DFT results

Within DFT-PBEsol, tetragonal Ti2Hg in No. 139 is found to have a K0 of 120 GPa.